Calculated properties

When Na5BrCl4 (R-3m) is calculated with TDDFT on the F centre (PBE0, in an embedded cluster), the mean energy of the F centre's absorption band by TDDFT is 2.89 eV, the photon energy of the lowest part of the F centre's band by TDDFT is 2.60 eV and the splitting of the F centre's band by TDDFT is 0.44 eV. When KLiS (P4/nmm) is calculated with TDDFT on the F centre (PBE0, in an embedded cluster), the mean energy of the F centre's absorption band by TDDFT is 2.80 eV, the photon energy of the lowest part of the F centre's band by TDDFT is 2.618 eV and the splitting of the F centre's band by TDDFT is 0.27 eV.